Calculations on the reaction HfCp2Me2 → C12H15Hf* + H* (by C-H scission; HfCp2Me2 = bis(cyclopentadienyl)dimethylhafnium) at a full inhibitor layer of butanethiol (bound by BuSH → C4H9S* + ½ H2; 5.7 per nm²), less one molecule per cell, on Ru (0001), bare (cell footprint 1.57 nm²) with r2SCAN+rVV10 (remark: not checked against measurements; the inhibitors move aside, over an unknown barrier) yield an energy change of reaction from isolated reactants to adsorbed products of 0.32 eV. Calculations on the reaction C2H5S* → C2H5* + S* at a full inhibitor layer of diethyl sulfide (bound by Et2S → C2H5S* + C2H5*; 2.2 per nm²) on clean (100)-oriented TiN surface (cell footprint 1.78 nm²) with transition-state theory on optB88-vdW//r2SCAN+rVV10 (remark: r2SCAN+rVV10 missed its lab check on layers' densities and losses; the reference surface relaxed to a lower form; with estimated vibrations) yield an Arrhenius activation energy of the forward reaction at 250 °C of 1.57 eV, a log10 k_fwd (k_fwd in s⁻¹) at 250 °C of -1.6 and a log10 of the site-normalized forward reaction rate in s⁻¹ at 250 °C, treating the reaction as irreversible of -1.6. Calculations on the reaction [C4H9S]* + MoO2(acac)2 → acac* + [C4H9S]MoO2(acac) (MoO2(acac)2 = bis(acetylacetonato)dioxomolybdenum) at a full inhibitor layer of butanethiol (bound by BuSH → C4H9S* + ½ H2; 5.9 per nm²), less one molecule per cell, on Mo (110), bare (cell footprint 1.54 nm²) with rev-vdW-DF2//r2SCAN+rVV10 (remark: not checked against measurements; from a constrained structure, not a true saddle; the top may be a constrained point on the way into the layer) yield an E_TS − E(separated reactants) of 2.61 eV. With transition-state theory on HSE06-D3(BJ)//r2SCAN+rVV10, we obtain for the reaction O-H* + SiMe3(NMe2) → O-SiMe3* + HNMe2 (SiMe3(NMe2) = (dimethylamino)trimethylsilane) on amorphous Ta2O5 with 4.7 OH per 100 Å² of surface (1.27 nm² slab cell, gas phase at 10 Pa) (remark: r2SCAN+rVV10 missed its lab check on sticking probabilities; a lower path may exist; one patch of a glass that a learned potential made; the slab has a lower form) a log k (base 10, k in s⁻¹) for the surface reaction from the adsorbed state at 250 °C of 6.6, a decadic logarithm of the reverse reaction rate constant, k in s⁻¹, at 250 °C of 1.1 and a log10 of the probability of reaction per gas-surface collision at 250 °C of -1.1. With transition-state theory on r2SCAN+rVV10, we obtain for the reaction [C4H9S]* + HfCpCl3 → Cl* + [C4H9S]Hf(C5H5)Cl2 (HfCpCl3 = trichloro(cyclopentadienyl)hafnium) at a full inhibitor layer of butanethiol (bound by BuSH → C4H9S* + ½ H2; 6.1 per nm²), less one molecule per cell, on W (110), bare (1.48 nm² slab cell, gas phase at 10 Pa) (remark: not checked against measurements; from a constrained structure, not a true saddle; the reference layer relaxed to a lower form; the separated products may be too high; with estimated vibrations) a lg(r_net / s⁻¹) per site, competing pathways excluded, T = 150 °C of -16.1, a lg(r_net / s⁻¹) per site, competing pathways excluded, T = 250 °C of -13.4 and a lg(r_net / s⁻¹) per site, competing pathways excluded, T = 350 °C of -11.5. With HSE06-D3(BJ)//r2SCAN+rVV10, we obtain for the reaction Ru(chd)(CO)2* + H2 → Ru(chd)(CO)2(H2) (which leaves the surface) on AlN(0001), with NH2 on three in four of the top Al atoms and NH3 on the rest, carrying the product of Ru(chd)(CO)3 → Ru(chd)(CO)2* + CO (cell footprint 1.00 nm²) (remark: not checked against measurements; the gaseous product is hardly bound there; the polar slab has an unscreened field; the surface rearranged as it relaxed) an energy change of reaction from isolated reactants to adsorbed products of -0.01 eV. Calculations on GaCl3 adsorbed on a full inhibitor layer of (dimethylamino)trimethylsilane (bound by SiMe3(NMe2) + H* → SiC3H9* + C2H7N; 2.8 per nm²), less one molecule per cell, on amorphous SiO2 with 4.1 OH per 100 Å² of surface (1.45 nm² slab cell, gas phase at 10 Pa) with transition-state theory on optB88-vdW//r2SCAN+rVV10 (remark: not checked against measurements; one patch of a glass that a learned potential made; the slab has a lower form; with estimated vibrations) yield a log10 of the equilibrium site occupancy (fraction of sites) by the intact molecule at 250 °C, neglecting reactions of -3.2. With transition-state theory on r2SCAN+rVV10, we obtain for the reaction Ge-H* + Hf(NMe2)4 → Ge-Hf(NMe2)3* + HNMe2 (Hf(NMe2)4 = tetrakis(dimethylamido)hafnium) on Si0.5Ge0.5(100):OH,H with OH on Si and H on Ge in each dimer, alternating sides along the row (1.22 nm² slab cell, gas phase at 10 Pa) (remark: this method missed its lab check on sticking probabilities; one random arrangement of the alloy; with estimated vibrations) a log₁₀ of the Arrhenius prefactor for the surface reaction starting from the adsorbed state, in s⁻¹, at 250 °C of 13.1 and a log k (base 10, k in s⁻¹) for the surface reaction from the adsorbed state at 250 °C of 7.2.